NiTaHf2Si4 (space group Pm, no. 6) was studied in MACE-MPA-0 (machine-learned potential) (remark: without LO-TO splitting), where its top optical phonon equals 406 cm-1. Within r²SCAN, Al2CuLi (space group Fm-3m, no. 225) (in the unit cell of LiPdAl2) (remark: without LO-TO splitting) is found to have a top optical phonon of 422 cm-1. PbSiGe2 (space group R3m, no. 160) was studied in SevenNet-0 (machine-learned potential) (remark: doubtful: it relaxed to a cell whose proportions differ from the given one's by over 8%; without LO-TO splitting), where its top optical phonon equals 336 cm-1. Within GGA-PBE, SrHfSb2Te2 (space group P4mm) (remark: without LO-TO splitting) is found to have a top optical phonon of 140 cm-1. Within GFN1-xTB (tight binding), SnSi3C4 (space group Amm2) (+0.8% uniaxial strain along [100]) (remark: without LO-TO splitting) is found to have a top optical phonon of 811 cm-1. SnPb5CaGeO2 (space group Amm2, no. 38) was studied in GGA-PBEsol (remark: without LO-TO splitting), where its top optical phonon equals 401 cm-1. Within MACE-MPA-0 (machine-learned potential), HgCd2S2Se (space group P3m1, no. 156) (remark: without LO-TO splitting) is found to have a top optical phonon of 261 cm-1. Within GGA-PBE, HfTiO4 (space group P-4m2) (remark: without LO-TO splitting) is found to have a top optical phonon of 683 cm-1. δ-AuSn (space group P63/mmc) was studied in GGA-PBE (remark: without LO-TO splitting), where its top optical phonon equals 149 cm-1. WMo3 (space group Cmmm) (-1.5% uniaxial strain along [010]) was studied in EAM (force field) (remark: without LO-TO splitting), where its top optical phonon equals 277 cm-1. wurtzite aluminium phosphide (uniaxial strain ε = +2% along [1-100]) was studied in GFN1-xTB (tight binding) (remark: without LO-TO splitting), where its top optical phonon equals 367 cm-1. ordered In0.5Ga0.5Te (space group R3m, no. 160) was studied in PBE+D3(BJ) (remark: without LO-TO splitting), where its top optical phonon equals 241 cm-1.